- Fe4Co6Pd5Pt (P-1): BEEF-vdW total magnetic moment per atom 1.47 Bohr magnetons per atom
- orthorhombic CuFe2Sr3O8 (Pmmm): optB88-vdW total magnetic moment per atom 0.51 Bohr magnetons per atom
- cubic GaMnPd2 (Fm-3m): WC total magnetic moment per atom 1.01 Bohr magnetons per atom
- layered perovskite VSr2O4: MGGAC total magnetic moment per atom 0.14 Bohr magnetons per atom
- orthorhombic V2MgO5 (Cmcm), applied [001]–[100] shear of +3.38%: DFT (PBEsol) total magnetic moment per atom 0.25 Bohr magnetons per atom
- monoclinic VPt2TeSe5 (Cm): optPBE-vdW (remark: doubtful: it relaxed to a cell whose proportions differ from the given one's by over 8%) total magnetic moment per atom 0.10 Bohr magnetons per atom
- orthorhombic Al2CoPd6 (Fmmm): DFT-LDA total magnetic moment per atom 0.24 Bohr magnetons per atom
- trigonal RuPdF6 (P312): r2SCAN meta-GGA total magnetic moment per atom 0.00 Bohr magnetons per atom
- tetragonal PdNiCo10Mn8 (I4/mmm), at 2.5 GPa: DFT (PBEsol) total magnetic moment per atom 1.68 Bohr magnetons per atom
- trigonal Ag3CeSb2 (P-3m1): rMS-RPBEl total magnetic moment per atom 0.17 Bohr magnetons per atom
- orthorhombic CoPt2Fe (Pmmm): r2SCAN meta-GGA total magnetic moment per atom 1.52 Bohr magnetons per atom
- cubic WCrPb2O6 (Fm-3m), +1.6% strain along the [110] axis, no transverse cell relaxation: HSE06 hybrid DFT total magnetic moment per atom 0.20 Bohr magnetons per atom